Q: What does r2SCAN+rVV10//rev-vdW-DF2 give for the reaction AlH3(N(CH3)3)* → AlH2(N(CH3)3)* + H* on Mo(110) precovered with 2.3 (Cp) per nm² (1.75 nm² cell) (remark: the same calculation in rev-vdW-DF2 missed its lab check on clean surfaces' barriers)?
A: The energy of the transition state relative to the gas-phase reactant is -3.54 eV.

Q: What does r2SCAN+rVV10//rev-vdW-DF2 give for the reaction AlH3(N(CH3)3)* → AlH3* + N(CH3)3* on Al-terminated Al3Ti(110) precovered with 6.4 I per nm² (1.4 nm² cell) (remark: the same calculation in rev-vdW-DF2 missed its lab check on clean surfaces' barriers; the layer has a lower arrangement that the search missed; any barrier to entering the layer is left out; only an estimate, as no saddle converged)?
A: The energy of the transition state relative to the gas-phase reactant is -0.32 eV.

Task: estimate the RPBE//rev-vdW-DF2 result for the reaction (CH3)2NNH2* → N(CH3)2* + NH2* on Ir(111) precovered with 2.5 Me-amd per nm² (1.61 nm² cell, Me-amd: N,N'-dimethylacetamidinate) (remark: any barrier to entering the layer is left out).
Answer: energy of the transition state relative to the gas-phase reactant 1.19 eV

Q: What does rev-vdW-DF2 give for the reaction Ni(CH2CHCH2)(Cp)* → Ni(CH2CCH2)(Cp)* + H* on Ni-terminated δ-Ni2Si(100) (axes b < a < c) precovered with 2.9 N(CH3)2 per nm² (1.05 nm² cell) (remark: this method missed its lab check on clean surfaces' barriers; the layer rearranges into a higher form than its reference, and a lower one may exist)?
A: The energy of the transition state relative to the gas-phase reactant is -0.23 eV.

Task: estimate the optB88-vdW//rev-vdW-DF2 result for the reaction Ni(CH2CHCH2)(Cp)* → Ni(cyclo[CCHCHCHCH])(CH2CHCH2)* + H* on Ni/Si-terminated NiSi(111) precovered with 2.6 N(CH3)2 per nm² (1.16 nm² cell) (remark: the same calculation in rev-vdW-DF2 missed its lab check on clean surfaces' barriers; the barrier may be too high, as the path starts above the reactants' lowest state; the layer rearranges into a higher form than its reference, and a lower one may exist; any barrier to entering the layer is left out).
Answer: energy of the transition state relative to the gas-phase reactant -0.22 eV

Task: estimate the optB88-vdW//rev-vdW-DF2 result for the reaction Ru(CH2CHCH2)2(cod)* → Ru(CH2CHCH2)(CH2CCH2)(cod)* + H* on Ru(0001) precovered with 10.1 H per nm² (1.59 nm² cell, cod: 1,5-cyclooctadiene) (remark: the same calculation in rev-vdW-DF2 missed its lab check on clean surfaces' barriers; the search may have missed a lower arrangement of the layer; any barrier to entering the layer is left out).
Answer: energy of the transition state relative to the gas-phase reactant -0.34 eV

Task: estimate the RPBE//rev-vdW-DF2 result for the reaction Rh(EtCp)(cod)* → Rh(cyclo[C(CHCH3)CHCHCHCH])(cod)* + H* on Rh(211) precovered with 7.9 O per nm² (1.78 nm² cell, cod: 1,5-cyclooctadiene) (remark: the barrier may be too high, as the path starts above the reactants' lowest state; the surface itself rearranges; the layer rearranges into a higher form than its reference, and a lower one may exist; any barrier to entering the layer is left out).
Answer: energy of the transition state relative to the gas-phase reactant 1.82 eV

Q: What does rev-vdW-DF2 give for the reaction Al(C2H5)3* → Al(C2H5)2* + C2H5* on Al-terminated RuAl(100) precovered with 7.4 CO per nm² (1.07 nm² cell) (remark: this method missed its lab check on clean surfaces' barriers; the barrier may be too high, as the path starts above the reactants' lowest state; the surface itself rearranges; the layer rearranges into a higher form than its reference, and a lower one may exist; any barrier to entering the layer is left out; an earlier saddle may be higher)?
A: The energy of the transition state relative to the gas-phase reactant is -0.56 eV.